Calculated properties

Crystal  Case  Method  Remark  Highest harmonic wavenumber [cm-1]
[HfCl(OH)₅]²⁻ dianion in the aqueous phase  octahedral, S = 0  B3LYP-D4/C-PCM with no outer waters  -  3841
aqueous [Fe(NH2O)(H2O)5]²⁺  octahedral, sextet, ligand bound by 1 O on N; ligand, in any protonation state: hydroxylamine  B3LYP-D4/C-PCM with no outer waters  a ligand is largely a radical, so the oxidation state is only formal  3833